crystal & system & method & remark & shortest interfacial N-Ta bond, adsorbate N to substrate Ta [angstrom] \\
\hline
1,3-dimethylimidazol-2-ylidene adsorbed on bare θ-TaN(0001), ending in Ta & molecular adsorption, coverage 1.12 nm⁻² & rev-vdW-DF2 & the surface is metastable, as it has a lower form & 2.10 \\